First-principles data

According to M08-HX, ZrGeO$_{4}$ (space group I$\bar{4}$m2, no. 119) has a computed band gap of 8.50 eV.
At the r²SCAN level, 4H-ZnS shows a mean electron mass of 0.20 m_e. In the lab, ZnS (phase not stated) shows an electron mass of 0.28 m_e (at Γ).
According to PET-OMat-S (machine-learned potential), ScVTa2O8 (space group P2) (-1.5% biaxial strain in the (001) plane) has an energy relative to the unstrained cell of 5.302 meV/atom and a mean in-plane stress, positive in tension of -4.926 GPa.
According to SevenNet-0 (machine-learned potential), Mg$_{2}$CuF$_{8}$ (space group C2/m, no. 12) has a bulk modulus of 53 GPa.
At the HSE06 level, Ag2Li2TiS4 (space group I-42m) (+1% uniaxial strain along [001]) shows a volume of 21.4 Å³/atom.
According to SevenNet-0 (machine-learned potential), ZnHfO$_{3}$ (space group R3c, no. 161) has a bulk modulus of 182 GPa.
According to PBEsol, LiGe$_{2}$ (space group R$\bar{3}$m, no. 166) (uniaxial [0001] strain of +2%) has a volume of 19.3 Å³/atom.
According to PET-OMat-S (machine-learned potential), Fe$_{5}$Zn$_{2}$Si (space group Cmmm, no. 65) (remark: not the ground state) has a shear modulus (Hill average) of 44.33 GPa, a Young's modulus (Hill average) of 120.6 GPa, a highest zone-centre vibration of the computed cell of 344.1 cm⁻¹, a Poisson's ratio (Hill average) of 0.360, a longitudinal speed of sound in a polycrystal of 5.178 km/s and a transverse speed of sound in a polycrystal of 2.419 km/s.
At the SevenNet-l3i5 (machine-learned potential) level, MgNb$_{2}$Pt$_{9}$ (space group P4/mmm, no. 123) shows a volume of 16.0 Å³/atom.
At the MS1 level, ZrPo (space group P6$_{3}$/mmc, no. 194) shows a density of states within about 0.2 eV of the Fermi level of 0.306 states/eV per atom.
According to r²SCAN, V$_{2}$Ta$_{2}$Mo$_{3}$ (space group C2/m, no. 12) (lattice parameters set to V$_{2}$W$_{2}$Mo$_{3}$ values) has a mean distance to the nearest neighbour of 2.653 Å and a mean distance from the Ta site to its 8 nearest neighbours of 2.725 Å.
At the GLLB-SC level, Tl$_{2}$GeSe$_{3}$ (space group P$\bar{1}$, no. 2) (ε$_{biax}$ = +1.5% in the (001) plane) shows a computed smallest direct gap of 2.344 eV. Measurements on unstrained Tl2GeSe3 (triclinic, P-1) find a band gap of 1.7 eV.
According to HSE06, Y$_{4}$Al$_{3}$N$_{7}$ (space group R3m, no. 160) has a computed band gap of 1.19 eV.
According to PBEsol, Ta$_{4}$VPd (space group Amm2, no. 38) (uniaxial [100] strain of +1%) has a volume of 16.4 Å³/atom.
According to PBEsol, MoMn3Pd12 (space group P4/mmm) (at 6 GPa) has a volume of 14.0 Å³/atom.
According to PBEsol, ScRh$_{2}$Ga (space group Cmcm, no. 63) has an elastic Debye temperature of 333.1 K.
At the r²SCAN level, LaIrAs (space group I4$_{1}$md, no. 109) (uniaxial [100] strain of -4.5%) shows an energy relative to the unstrained cell of 12.07 meV/atom and a uniaxial stress, positive in tension of -4.013 GPa.
According to r²SCAN, URe$_{2}$ (space group P6$_{3}$/mmc, no. 194) (uniaxial [0001] strain of +3%) has a lattice constant a of 5.453 Å, a lattice constant c of 8.396 Å, a density of 18.75 g/cm³, a mean distance to the nearest neighbour of 2.663 Å, a shortest distance from U to its first shell of neighbours of 2.688 Å and a longest distance from U to its first shell of neighbours of 2.688 Å. In the lab, unstrained URe2 (C14, P63/mmc) shows a = 5.405 Å (high-temperature form, above 180 C).
According to r²SCAN, Zr$_{2}$HgAl (space group Cmmm, no. 65) has a density of 8.425 g/cm³, a mean distance to the nearest neighbour of 3.011 Å, a lattice constant a of 6.023 Å, a lattice constant b of 8.497 Å, a lattice constant c of 3.159 Å and a shortest distance from Hg to another atom of 3.011 Å.
According to HSE06, ilmenite-type ZnGeO$_{3}$ (biaxially strained by -2.25% in the (11$\bar{2}$0) plane, cell otherwise fixed) has a computed band gap of 4.74 eV.
According to r²SCAN, KAlSe$_{2}$O$_{8}$ (space group P$\bar{3}$m1, no. 164) (under 8 GPa pressure) has a volume of 12.6 Å³/atom.
At the r²SCAN level, Ge$_{7}$C (space group P$\bar{4}$3m, no. 215) (ε$_{biax}$ = +0.8% in the (111) plane) shows a volume of 20.0 Å³/atom.
At the LDA level, InPbSb (space group P63mc) shows a density of states within about 0.2 eV of the Fermi level of 0.397 states/eV per atom.
According to MS2, D022 ZrAl$_{3}$ has a computed band gap of 0.00 eV. Experimentally, ZrAl3 (tetragonal, I4/mmm) has a band gap of 0 eV (a metal, no gap).
According to r²SCAN, BaSb$_{7}$O$_{9}$ (space group P4/mmm, no. 123) has a volume of 16.2 Å³/atom.
According to LDA, ScGaN$_{2}$ (space group R$\bar{3}$m, no. 166) has a volume of 10.1 Å³/atom.
According to rVV10, ScRhSi (space group Pnma, no. 62) has a density of states within about 0.4 eV of the Fermi level of 0.498 states/eV per atom.
According to PBEsol, Mg3Al2P4 (space group C2/c) (remark: without LO-TO splitting) has a top optical phonon of 438 cm-1.
At the SevenNet-l3i5 (machine-learned potential) level, Ag$_{3}$HfBr$_{7}$ (space group Cm, no. 8) shows a lowest optical phonon at the zone centre (negative if imaginary) of -27.76 cm⁻¹.
According to r²SCAN, La$_{5}$TlSe$_{4}$ (space group I4/m, no. 87) has a volume of 29.9 Å³/atom.
At the rSCAN level, Cs$_{2}$Rb$_{2}$Ag$_{2}$PAs (space group Pm, no. 6) (remark: doubtful: it includes the strain energy of another functional's geometry) shows an energy of formation of -0.41 eV/atom.
At the MGGAC level, C$_{6}$H$_{8}$N$_{3}$O$_{5}$Re (space group P$\bar{1}$, no. 2) shows a computed smallest direct gap of 3.818 eV.